Simulation summary

| crystal | symmetry | theory | result |
|---|---|---|---|
| rhombohedral PtMn3O8 | No. 166 | r2SCAN+U+rVV10 | volume per atom 10.8 Å^3/atom |
| triclinic Sn2GaKF8 | No. 2 | DFT-HSE06 | calculated minimum direct energy gap 4.92 eV; calculated fundamental gap including spin–orbit effects 4.80 eV; calculated smallest direct gap including spin–orbit coupling (SOC) 4.90 eV |
| monoclinic PuNaGe2Br8 | No. 10 | r2SCAN+rVV10 shifted to the HSE06 gap | long-wavelength limit of the optical refractive index n∞ 2.04; high-frequency dielectric constant ε∞ 4.18; refractive index at 589 nm 2.11; birefringence Δn at long wavelengths 0.050; Δn(589 nm) 0.065; energy at which direct absorption first reaches 1 per micrometre 3.13 eV |
| tetragonal Mg2ScGe | No. 123 | DFT-r2SCAN | ε2^inter(3 eV) 15; ε2^inter(5 eV) 10 |
| orthorhombic Zn3Pt3Pd2 | No. 71 | DFT-r2SCAN | optical dielectric constant (real part, 633 nm) -7.5; imaginary permittivity ε″ at 633 nm 27 |
| cubic VCsF3 | - | r2SCAN+U | energy separation to the next valence band of the same spin 0.00 eV |
| Ba3Si2As4 | C2/c | r2SCAN+rVV10 | arsenic 4p band centre (filled states only, valence band top at zero) -1.93 eV |
| tetragonal SnFeSc2C | No. 123 | DFT-r2SCAN | average net Bader charge per Sc atom 1.58 e; average net Bader charge per Fe atom 0.33 e; average net Bader charge per Sn atom -1.52 e; average net Bader charge per C atom -1.96 e |